Computed values

Compound; Symmetry; Case; Method; Remark; Bulk elastic modulus [GPa]
tetragonal Ru4Au5; I4/mmm, No. 139; -; SevenNet-l3i5 (machine-learned potential); -; 161
Mn3FeNi4; P4/mmm; -; GGA-PBEsol; -; 174
Ga3AlBAs5; R3m; -; GFN1-xTB (tight binding); -; 71
tetragonal ordered MgSe0.8Te0.2; I4/mmm, No. 139; -; MACE-MPA-0 (machine-learned potential); -; 57
CaBi2O6; P-31m; -; GGA-PBEsol; -; 87
Sc2TiVO6; R3; -; MACE-MPA-0 (machine-learned potential); not the ground state; 167
Zr6RuIn2; P-62m; -; HSEsol; -; 112
rhombohedral silver antimony selenide; R-3m, No. 166; -; r²SCAN; -; 65
tetragonal Mg3TaAu4; P4/mmm, No. 123; using the Mg3HfAu4 cell parameters; r²SCAN; -; 93
orthorhombic ordered InP0.2As0.8; Imm2, No. 44; -; MACE-MPA-0 (machine-learned potential); -; 56
Zr6N; P-31m; -; SevenNet-0 (machine-learned potential); -; 84
tetragonal CuGa2Te4; I-42m, No. 121; input cell in Fmm2, No. 42; HSE; -; 33